{"compound": "Zr25O30SeS19", "space_group": "I4", "system": "(001) surface", "method": "DFT-r2SCAN", "surface energy [J/m²]": 0.41}
{"compound": "Ca4GeSiO8", "space_group": "P21/m", "method": "r²SCAN+rVV10", "density [g/cm³]": 3.31, "energy above competing phases [meV/atom]": 3, "cohesive energy [eV/atom]": 6.00}